Computed values

Task: estimate the HSE06 ΔSCF on r2SCAN+rVV10 geometries result for a surface F atom (bonded to Al, and to Al of the adsorbate; 0.4 Å above the adsorbate-free surface's top heavy atom) beside intact adsorbed AlMe3 on amorphous Al2O3 with 7.2 F per nm² (coverage 0.90 per nm²) (remark: its lab check passed, but had no case like this; one small patch, and a learned potential made the glass; the surface is metastable, as it has a lower form; partly dissociated, with a bond stretched by over 18%; at best metastable, as a reacted form is lower; a bond of the surface opens).
Answer: F 1s binding energy (referenced to the vacuum level of the adsorbate-free surface, calibrated to one measured line) 693.74 eV

Q: What does PBEsol ΔSCF on HSE06 geometries give for an added F atom (bonded to 1 Si at 1.59 Å; 0.7 Å into the amorphous SiO2 from the interface at the Si face (0001) of 4H-SiC) at a Si dangling bond (backed by three C) with added F (charge 0; 0.1 Å into the 4H-SiC from the interface at the Si face (0001) of 4H-SiC) in a stack of model 2 of the polar SiO2/4H-SiC interfaces (remark: atoms' shifts narrowly missed their lab check; one small model of the interface)?
A: The E_B(F 1s) relative to E_VBM(4H-SiC), calibrated to one measured peak is 684.71 eV.

Q: What does r2SCAN ΔSCF on r2SCAN+rVV10 geometries give for an F atom (in F3S; bonded to S; one of 3 alike) of reacted SF6 (split into F3S (on Rh) and 3 × F (on Rh)) on bare Rh(111) (coverage 1.01 per nm²) (remark: its lab check passed, but had no case like this; other products may be lower)?
A: The Fermi-referenced F 1s XPS binding energy calibrated to a single measured peak is 685.98 eV.

Task: estimate the PBEsol ΔSCF on r2SCAN geometries result for an added F atom (bonded to 2 Hf at 2.10 to 2.34 Å and 1 Ti at 2.17 Å; 2.1 Å into the monoclinic HfO2(010) from the electrode's outer plane) at F on O's site (2.1 Å into the monoclinic HfO2(010) from the electrode's outer plane) in a stack of monoclinic HfO2(010) slab contacted on both sides by TiN(001) (remark: atoms' shifts narrowly missed their lab check; one small model of the interface; the stack has a lower, rebuilt form; includes a wider rearrangement of the stack; atoms move off their sites; the oxide's binding energies are probably too high).
Answer: XPS binding energy of F 1s with respect to the Fermi level, calibrated to a single experimental line 686.12 eV

Q: What does RPBE ΔSCF on r2SCAN+rVV10 geometries give for an F atom (bonded to B, and to Ti of the surface; one of 2 alike) of intact adsorbed BF3 on bare C54-TiSi2(001) (coverage 0.64 per nm²) (remark: its lab check passed, but had no case like this; the thin slab distorts; the surface is metastable, as it has a lower form)?
A: The Fermi-referenced F 1s XPS binding energy calibrated to a single measured peak is 686.05 eV.

Task: estimate the r2SCAN ΔSCF on r2SCAN+rVV10 geometries result for an F atom (bonded to W, and to 2 Mo of the surface; one of 2 alike) of intact adsorbed WF6 on pristine Mo(110) (adsorbed at an areal density of 0.89/nm²) (remark: its lab check passed, but had no case like this; partly dissociated, with a bond stretched by over 18%; at best metastable, as a reacted form is lower).
Answer: Fermi-referenced F 1s XPS binding energy calibrated to a single measured peak 684.17 eV

Task: estimate the RPBE ΔSCF on r2SCAN+rVV10 geometries result for an F atom (bonded to B, and to Al of the surface) of intact adsorbed BF3 on bare RuAl(110) (coverage 1.00 per nm²) (remark: its lab check passed, but had no case like this).
Answer: Fermi-referenced F 1s XPS binding energy calibrated to a single measured peak 685.79 eV

Q: What does RPBE ΔSCF on r2SCAN+rVV10 geometries give for an F atom (bonded to I, and to Cu of the surface; F-I 2.13 Å, F-surface Cu 2.12 Å; one of 2 alike) of intact adsorbed IF5 on pristine Cu(111) (adsorbed at an areal density of 1.14/nm²) (remark: its lab check passed, but had no case like this; partly dissociated, with a bond stretched by over 18%)?
A: The Fermi-referenced F 1s XPS binding energy calibrated to a single measured peak is 683.24 eV.

Task: estimate the PBEsol ΔSCF on r2SCAN+rVV10 geometries result for an F atom (bonded to Ir of the surface) of reacted hexafluorobutadiene (split into F (on Ir) and C4F5 (on Ir and O)) on Ir(111), with a quarter layer of O in fcc hollows (2×2) (coverage 0.98 per nm²) (remark: its lab check passed, but had no case like this; other products may be lower).
Answer: Fermi-referenced F 1s XPS binding energy calibrated to a single measured peak 682.28 eV

Q: What does PBEsol ΔSCF on r2SCAN+rVV10 geometries give for an F atom (bonded to B; one of 3 alike) of intact adsorbed BF3 on α-cristobalite SiO2(101) with 2.4 OSiMe3 and 2.4 OH per nm² (coverage 0.61 per nm²) (remark: its lab check passed, but had no case like this; one of several forms of this termination)?
A: The F 1s binding energy (referenced to the vacuum level of the adsorbate-free surface, calibrated to one measured line) is 691.53 eV.

Q: What does RPBE ΔSCF on r2SCAN+rVV10 geometries give for an F atom (bonded to Al of the surface; one of 2 alike) of reacted ClF3 (split into Cl (on Al and Ni) and 3 × F (on Al)) on pristine NiAl(110) (adsorbed at an areal density of 1.08/nm²) (remark: its lab check passed, but had no case like this; other products may be lower)?
A: The Fermi-referenced F 1s XPS binding energy calibrated to a single measured peak is 683.30 eV.

Q: What does RPBE ΔSCF on r2SCAN+rVV10 geometries give for an F atom (bonded to Ru of the surface) of reacted NF3 (split into FN (on Ru) and 2 × F (on Ru)) on Ru(0001)-(2×2) with 0.25 ML of O in hcp sites (adsorbed at an areal density of 0.99/nm²) (remark: its lab check passed, but had no case like this; other products may be lower)?
A: The Fermi-referenced F 1s XPS binding energy calibrated to a single measured peak is 682.05 eV.